Calculations on the reaction SiH2Cl2(g) → SiHCl2* + H* (dissociative adsorption; SiHCl2 goes to the Ge atom and H to the Ga atom) at the two atoms of one dimer (bare Ge and bare Ga) on adsorbate-free Ge(001)-(2×1) (surface cell area 2.56 nm²) with r2SCAN+rVV10 (remark: not checked against measurements) yield an adsorption energy before reaction (negative if bound) of -0.56 eV and a reaction energy (from the separated reactants to the product) of -1.14 eV.

With PBEsol on HSE06 geometries, we obtain for osmium at the zirconium position in monoclinic zirconia (charge +1, spin 3/2, about C1 symmetry, nucleus: O with 1 Os at 1.94 Å and 2 Zr at 2.23 to 2.25 Å, 1.94 Å from the atom with the most spin) an isotropic ¹⁷O hyperfine coupling a of -1.36 MHz, an axial ¹⁷O hyperfine coupling b (A∥ = a + 2b) of 5.15 MHz, a quadrupole coupling eQVzz/h of ¹⁷O of -4.29 MHz and a net spin on the atom (in its Voronoi cell) of 0.208 electrons.

With HSE06, we obtain for F at an interstitial site in amorphous In-Ga-Zn oxide (In:Ga:Zn = 3:2:1 at. ratio) (site-averaged) (remark: a learned potential made the glass; not checked against measurements; a lower hop is often missed; one hop doesn't show how mobile it is) a lowest single-hop barrier (charge -1, F moves to another place) of 0.98 eV.

Calculations on an O atom (bonded to 2 In and 2 Zn; 3.80 Å from the defect) at interstitial H (charge -1; as a hydroxyl; nearest metals In at 2.6 Å, In at 2.6 Å, In at 2.6 Å, Ga at 2.7 Å and Zn at 2.9 Å) in a-In–Ga–Zn–O with cation ratio In:Ga:Zn = 5:1:6 with HSE06 on r2SCAN geometries (remark: such values missed their lab check; a learned potential made the glass; it may ionize in a larger cell; metals trap two of the electrons, and in HSE06 such forms are almost never as stable as charge +1; includes a lasting rearrangement of the glass) yield a quadrupole coupling C_Q of ¹⁷O of 5.88 MHz.